{"formula": "Sr4PtAg", "sg": "P4/mmm, #123", "case": "Hg_Ag defect, 1 out of 4", "xc": "r2SCAN", "lattice constant a [Å]": 5.345, "cell length c [Å]": 7.642, "doped-site bond distance d_avg, averaged over the 8 nearest neighbours [Å]": 3.350, "relative change in mean atomic volume [%]": 0.373}
{"formula": "Ga3Al2P3Sb2", "sg": "Imm2, #44", "xc": "optPBE-vdW", "remark": "doubtful: it includes the strain energy of another functional's geometry", "formation energy [eV per atom]": -0.36}
{"formula": "Sn2Si5C", "sg": "Pm, #6", "case": "neutral v_C defect, pure-element reservoirs, 32-atom supercell", "xc": "optB88-vdW", "remark": "doubtful: it includes the strain energy of another functional's geometry", "formation energy [eV]": -4.15}
{"formula": "BaS3", "sg": "Aea2", "case": "(100) surface, 3.4 Å film", "xc": "HSE06", "electron affinity χ [eV]": 2.58}
{"formula": "FeIr2Rh", "sg": "Pmm2, #25", "xc": "MACE-MPA-0 (machine-learned potential)", "remark": "not the ground state", "atomic volume [Å³/atom]": 13.9}
{"formula": "Nb2AlMo", "sg": "Fm-3m", "xc": "PBEsol", "atomic volume [Å³/atom]": 16.4}
{"formula": "PdNiGe", "sg": "P4/nmm, #129", "case": "Ag_Ge defect, 1 out of 8", "xc": "r2SCAN", "energy of substitution [eV]": 2.03}
{"formula": "V2AuS4", "sg": "Imm2, #44", "case": "(110) surface plane, 6.1 Å thick", "xc": "PBEsol", "E_surf [J/m2]": 1.11}